Simulation summary

Y<sub>2</sub>S<sub>3</sub> (Pnma), conduction electrons by r²SCAN with spin–orbit coupling (remark: The undoped crystal's own electrons and holes change the coefficient by 10 μV/K or more up to 10¹⁸ per cm³ at 900 K, and the second set's often at heavier doping and lower temperature too. Those values hang on the gap, and on giving electrons and holes the same relaxation time. r2SCAN usually makes a gap too narrow. HSE06 gives these bands a gap of 1.44 eV) -> Seebeck coefficient at 600 K and a carrier concentration of 1e+18 cm⁻³ -490 uV/K, Seebeck coefficient at 600 K and a carrier concentration of 1e+19 cm⁻³ -295 uV/K, Seebeck coefficient at 600 K and a carrier concentration of 1e+20 cm⁻³ -123 uV/K